{"formula": "gas-phase reaction ZnCl → Zn + Cl", "xc": "a collision-limit estimate on CCSD(T)//PBE0-D3(BJ)", "remark": "not checked against measurements", "upper limit of log10 k∞ (k∞ in s⁻¹) at 200 °C": -8.0, "upper limit of log10 k∞ (k∞ in s⁻¹) at 300 °C": -4.2, "upper limit of log10 k∞ (k∞ in s⁻¹) at 400 °C": -1.5}
{"formula": "gaseous TiCp(OH)2", "case": "name: (cyclopentadienyl)dihydroxotitanium", "xc": "PBE0-D3(BJ)//ωB97X-D3(BJ)", "remark": "not checked against measurements", "vertical IE [eV]": 6.90, "ionization energy (adiabatic) [eV]": 6.74}
{"formula": "amorphous InGaZnO4 of low density (4.75 g/cm³)", "case": "O atom (bonded to 1 In and 2 Ga; 2.92 Å from the defect) at interstitial H (charge -1; as H on metal; nearest metals Ga at 1.5 Å, In at 3.0 Å, Ga at 3.2 Å, Ga at 3.4 Å and Ga at 3.5 Å)", "xc": "DFT (r2SCAN)", "remark": "not checked against measurements; a learned potential made the glass; usually not the lowest form at this charge; without the cell's charged background, about 0.2 eV higher per unit of positive charge; with the core hole its sign may differ", "ΔE_B(O 1s, initial state) with respect to the pristine-film O average [eV]": 0.12, "initial-state oxygen 1s core-electron binding energy minus that of the same atom without the defect [eV]": -0.06}
{"formula": "gas-phase ion-pair formation e⁻ + C5F12 → n-C3F7⁻ + C2F5⁺ + e⁻", "case": "parent molecule: perfluoropentane", "xc": "PBE0-D3(BJ)//ωB97X-D3(BJ)", "remark": "not checked against measurements", "thermochemical reaction threshold ΔE(0 K) [eV]": 10.92}
{"formula": "zinc-blende SiGe", "sg": "F-43m, No. 216", "case": "phosphorus–hydrogen defect pair (P_Ge–H_i), an ordered alloy, charge 0, C3v symmetry, atom: the defect's P, with 3 Si as neighbours", "xc": "DFT (r2SCAN)", "maximum eigenvalue of the atom's 3×3 on-site Hessian block (all other atoms frozen) [eV/Å²]": 12.0, "on-site IFC (intermediate axis, other atoms fixed) [eV/Å²]": 11.9, "self-force constant along the softest principal axis with the rest of the lattice frozen [eV/Å²]": 6.71}
{"formula": "gaseous CuC7H12N3, the monomer of Cu2(C7H12N3)2 (C7H12N3 has SMILES C1CN=C2[N-]CCCN2C1)", "case": "from the crystal with space group P21/c, 2 formula units per primitive cell", "xc": "rev-vdW-DF2", "magnitude of the molecular dipole [D]": 1.62, "lowest harmonic frequency [cm^-1]": 76}
{"formula": "O interstitial near the amorphous HfO2/amorphous InGaZnO4 interface", "case": "3.9 Å deep in the a-HfO2 layer measured from interface 1, with bonds to 3 Hf and 1 O when charged +2, and to 3 Hf when charged -2", "xc": "HISS", "remark": "one site in one model; includes a wider rearrangement of the stack; the defect moves or rebonds away from this site; not converged with the cell's size; its depth differs with its charge; the same calculation in HSE06 missed its lab check", "(+1/-2) charge transition level above the VBM of amorphous InGaZnO4 [eV]": 2.24}
{"formula": "Hf0.5Zr0.5O2 (orthorhombic, (100) orientation) on SiO2 (amorphous)", "case": "Zr atom (bonded to 6 O at 2.06 to 2.33 Å; 2.3 Å from the defect's centre; 0.9 Å into the orthorhombic Hf0.5Zr0.5O2 from the interface) at an O vacancy (charge -2; 0.3 Å into the orthorhombic Hf0.5Zr0.5O2 from the interface) in a stack", "xc": "PBEsol ΔSCF on HSE06 geometries", "remark": "atoms' shifts narrowly missed their lab check; one small model of the interface; the alloy is an ordered stand-in", "Zr 3d chemical shift relative to the same atom in the absence of the defect [eV]": -1.77, "initial-state component of the Zr 3d CLS vs. the same atom in the defect-free cell [eV]": -1.03, "final-state component of the Zr 3d CLS vs. the same atom in the defect-free cell [eV]": -0.74}
{"formula": "gaseous Ge(GeH3)Cl3", "xc": "PBE0-D3(BJ)", "Ge-Ge distance (centre to ligand) [Å]": 2.415, "Ge-Cl bond distance, center to ligand [angstrom]": 2.142, "IAO partial charge of the central Ge atom [e]": 0.79, "Bader charge of the central Ge atom [e]": 1.39}
{"formula": "Σ9 (221)[1-10] symmetric tilt grain boundary in L12 Al3Sc", "xc": "DFT-PBEsol", "remark": "not checked against measurements", "specific grain boundary energy [J m-2]": 0.915}
{"formula": "gaseous HfHCl2", "case": "name: dichlorohydridohafnium", "xc": "binary-encounter-Bethe (BEB) theory on Hartree-Fock orbitals with an ωB97M-V threshold", "remark": "not checked against measurements; Hartree-Fock's electronic state may differ from DFT's", "8 eV total electron ionisation (EI) cross-section [Å²]": 0.00299, "10 eV total electron ionisation (EI) cross-section [Å²]": 0.259, "12 eV total electron ionisation (EI) cross-section [Å²]": 0.506, "15 eV total electron ionisation (EI) cross-section [Å²]": 1.84, "20 eV total electron ionisation (EI) cross-section [Å²]": 4.74, "30 eV total electron ionisation (EI) cross-section [Å²]": 8.12}
{"formula": "bare, unpassivated (110) NiAl", "case": "surface Ni atom (bonded to 6 Al and 4 Ni, and to Si and I of the adsorbate; level with the adsorbate-free surface's top heavy atom; one of 2 alike) beside intact adsorbed SiH2I2, surface coverage 1.08 nm⁻²", "xc": "RPBE ΔSCF on r²SCAN+rVV10 geometries", "remark": "its lab check passed, but had no case like this; partly dissociated, with a bond stretched by over 18%", "Ni 2p3/2 BE (vs. E_F, one-point calibration to experiment) [eV]": 853.04, "Ni 2p3/2 binding energy shift relative to the substrate peak [eV]": 0.17}
{"formula": "anatase TiO2 supercell of 8 formula units with 2 Ti replaced by Al and 1 O vacancy", "case": "lowest arrangement found, (101) film at -2% biaxial strain, space group P-1", "xc": "HSE06 on r²SCAN+rVV10 geometries", "remark": "not checked against measurements; the anatase cell is partly reconstructed; functionals give different space groups; for one orientation of the dopants", "calculated E_gap [eV]": 4.4}
{"formula": "electron-induced loss of a singly charged fluorine cation from gas-phase HfF2 leaving neutral HfF and 2 free electrons", "xc": "r²SCAN-D4//ωB97X-D3(BJ)", "remark": "not checked against measurements; the spin-orbit correction may lower a closed shell slightly too much", "thermochemical reaction threshold ΔE(0 K) [eV]": 24.38}
{"formula": "the reaction C2H5* + O* → CH3CH* + OH* on Mo(110)", "xc": "harmonic transition-state theory on r²SCAN+rVV10//rev-vdW-DF2", "remark": "the same calculation in rev-vdW-DF2 missed its lab check on barriers", "200 °C forward rate constant per site at unit coverages, log10(k/s⁻¹)": -0.8, "300 °C forward rate constant per site at unit coverages, log10(k/s⁻¹)": 1.6, "400 °C forward rate constant per site at unit coverages, log10(k/s⁻¹)": 3.3, "log10(k_rev/s⁻¹) at 300 °C, per site at unit coverages": 8.1}
{"formula": "amorphous In-Ga-Zn oxide (In:Ga:Zn = 1:1:2)", "case": "Ga atom (with a share of the trapped electrons; neighbours O at 1.88, 1.88 and 1.93 Å; nearest metal Ga at 2.68 Å; 1.57 Å from the defect) at an O vacancy (charge 0; the missing O was bonded to 2 Ga and 1 Zn; nearest metals Ga at 1.6 Å, Ga at 1.6 Å, Zn at 2.4 Å, Zn at 3.2 Å and Zn at 3.6 Å)", "xc": "HSE06 ΔSCF on r²SCAN geometries", "remark": "not checked against measurements; a learned potential made the glass", "Ga 2p chemical shift in binding energy, referenced to the average of all Ga sites in the defect-free film [eV]": -0.38}
{"formula": "NH3 on Co/Si-terminated CoSi(100)", "xc": "r²SCAN+rVV10//rev-vdW-DF2", "remark": "the same calculation in rev-vdW-DF2 missed its lab check on binding energies; the slab's lower magnetic state isn't used", "Gibbs adsorption energy within the harmonic approximation at 200 °C and 10 Pa [eV]": -0.20, "Gibbs adsorption energy within the harmonic approximation at 300 °C and 10 Pa [eV]": 0.03, "Gibbs adsorption energy within the harmonic approximation at 400 °C and 10 Pa [eV]": 0.25}
{"formula": "wurtzite indium mononitride", "sg": "P63mc, No. 186", "case": "aluminum incorporated on the indium sublattice (AlIn), charge state 0, defect concentration 1×10²⁰ cm⁻³, orientational average", "xc": "HSE06 (partly with r²SCAN force constants) + T-matrix and Boltzmann transport", "remark": "the same calculation in r2SCAN missed its lab check", "loss of lattice thermal conductivity (LTC) at 300 K [%]": 45, "1/κ_defective − 1/κ_pristine at 300 K [m K/kW]": 6.2}
{"formula": "Mo(110)/a-SiO2/Mo(110) (+1.8 O/nm²)", "case": "Mo atom (bonded to 14 Mo at 2.72 to 3.20 Å; 4.4 Å into the electrode from the electrode's outer plane) in a stack", "xc": "PBEsol ΔSCF on r²SCAN geometries", "remark": "atoms' shifts narrowly missed their lab check; one small model of the interface; the stack has a lower, rebuilt form", "Mo 3d5/2 BE (vs. E_F, calibrated to one measured line) [eV]": 228.12, "ΔBE (Mo 3d, vs. electrode-interior mean) [eV]": 0.00, "initial-state Mo 3d CLS (vs. electrode interior average) [eV]": 0.00, "core-hole screening contribution to the Mo 3d binding energy shift from the average line position inside the electrode [eV]": 0.00}
{"formula": "scandium digermanide", "sg": "Cmcm, No. 63", "case": "DFT-r2SCAN optimised structure, c_0 < a_0 < b_0", "xc": "DFT-PBEsol", "areal ballistic conductance for transport normal to the (001) plane [×10¹⁵ S/m²]": 0.715, "areal ballistic conductance for transport normal to the (100) plane [×10¹⁵ S/m²]": 0.603, "areal ballistic conductance for transport normal to the (010) plane [×10¹⁵ S/m²]": 0.443, "areal ballistic conductance for transport normal to the (110) plane [×10¹⁵ S/m²]": 0.597, "areal ballistic conductance for transport normal to the (101) plane [×10¹⁵ S/m²]": 0.640, "areal ballistic conductance for transport normal to the (011) plane [×10¹⁵ S/m²]": 0.709}
{"formula": "AlH(CH3)2 on Al/Ir-terminated IrAl(110)", "xc": "RPBE//rev-vdW-DF2", "remark": "the same calculation in rev-vdW-DF2 missed its lab check; a bond is so stretched that an adsorbate may be little more than its pieces", "adsorption energy ΔE_ads (exothermic negative) [eV]": -2.13, "formation energy, ΔE_form, using solid Al, CH4 gas and H2 gas as references [eV]": -0.32}
{"formula": "an α-In2Se3-type monolayer of Ga2Se3", "case": "at +1% biaxial strain, uniform polarization reversal at fixed lattice", "xc": "DFT (r2SCAN)", "remark": "not checked against measurements", "switching barrier [meV per 5-atom cell]": 22.13}
{"formula": "RhCl2 + SiH3Cl abstraction channel of the gas-phase RhCl3 + SiH3 reaction", "xc": "r²SCAN-D4//ωB97X-D3(BJ)", "remark": "the same calculation in ωB97M-V missed its lab check on activation energies; the saddle lies below the separated products; a ground state's spin is unsure", "Δ‡H at 298 K (doublet PES, referenced to separated reactants) [kJ/mol]": -221.4}
{"formula": "solid Si12H12O18 (SMILES O1[SiH]2O[SiH]3O[SiH]4O[SiH]1O[SiH]1O[SiH](O2)O[SiH]2O[SiH]5O[SiH](O[SiH](O2)O3)O[SiH](O[SiH](O5)O1)O4)", "case": "molecular solid, Pbca (No. 61), 8 formula units per unit cell", "xc": "rev-vdW-DF2", "crystal density [g/cm3]": 1.866, "smallest of the lattice parameters a, b and c [angstrom]": 14.346, "second-smallest lattice parameter, median(a, b, c) [angstrom]": 15.103, "largest unit cell dimension [angstrom]": 20.939}
{"formula": "AlN (wurtzite), Be content 16.7% and Zr content 16.7% of cation sites", "case": "fully relaxed, single Al32Be8Zr8N48 SQS, single domain", "xc": "DFT-PBEsol", "remark": "not checked against measurements", "33 component of the piezoelectric stress tensor e [C/m²]": 2.41, "31 component of the piezoelectric stress tensor e [C/m²]": -0.50, "15 component of the piezoelectric stress tensor e [C/m²]": -0.21, "piezoelectric stress constant e31,f of a clamped thin film [C/m²]": -1.74}
{"formula": "gas-phase reaction Nb(NtBu)(NH2)3 → Nb(NtBu)(NH2)2 + NH2", "xc": "ωB97M-V//PBE0-D3(BJ)", "remark": "not checked against measurements", "bond dissociation enthalpy at 298 K [kJ/mol]": 391.8, "ΔG (298 K, 1 bar) [kJ/mol]": 341, "ΔG (500 K, 1 bar) [kJ/mol]": 306, "ΔG (700 K, 1 bar) [kJ/mol]": 273}
{"formula": "Σ25 (430)[001] symmetric tilt grain boundary in fluorite CoSi2", "xc": "r²SCAN + Landauer transport", "remark": "this method missed its lab check on pure metals' clean boundaries; a lower structure may exist; may depend on the cell's size; its magnetic state is unsure", "spin-up specific resistance [fΩ m²]": 2.80, "spin-down specific resistance [fΩ m²]": 2.82}
{"formula": "CHC(O)O adsorbed on Cu(111)", "xc": "rev-vdW-DF2", "minimum adsorbate–surface C–Cu distance [angstrom]": 1.98, "minimum adsorbate–surface O–Cu distance [angstrom]": 1.98, "C-H bond length of the adsorbed species [angstrom]": 1.10, "carbon–carbon bond length in the adsorbate [angstrom]": 1.50, "longest C–O bond in the adsorbed species [angstrom]": 1.39}
{"formula": "a-InGaZnO (In:Ga:Zn = 2:3:1)", "case": "O atom (bonded to 2 In and 1 Ga at 1.86 to 2.12 Å), defect-free quenched configuration #2", "xc": "HSE06 on r²SCAN geometries", "remark": "such values missed their lab check; a learned potential made the glass", "C_Q (e²qQ/h) of ¹⁷O [MHz]": 5.46}
{"formula": "gaseous Rh(C2H4)2", "case": "name: bis(ethylene)rhodium", "xc": "r²SCAN-D4//ωB97X-D3(BJ)", "remark": "not checked against measurements", "vertical IE [eV]": 7.02, "EA_v [eV]": 1.08, "adiabatic electron affinity (AEA) [eV]": 1.16, "anion vertical electron detachment energy (VEDE) [eV]": 1.26}
{"formula": "2H-moly disulfide", "sg": "P63/mmc, No. 194", "case": "molybdenum vacancy (VMo), net magnetization 0 μB (q = 0), 1 μB (q = -1)", "xc": "HISS", "remark": "the spin is unsure; may be a broken-symmetry spin state; this method missed its lab check", "acceptor ionization energy (1-/0) [eV]": 0.19, "transition level ε(1-/0) measured down from the CBM [eV]": 1.14}
{"formula": "gas-phase reaction GeMe2(NMe2)2 → GeMe(NMe2)2 + Me", "xc": "a collision-limit estimate on CCSD(T)//PBE0-D3(BJ)", "remark": "not checked against measurements", "upper limit of log10 k∞ (k∞ in s⁻¹) at 200 °C": -17.2, "upper limit of log10 k∞ (k∞ in s⁻¹) at 300 °C": -10.9, "upper limit of log10 k∞ (k∞ in s⁻¹) at 400 °C": -6.5}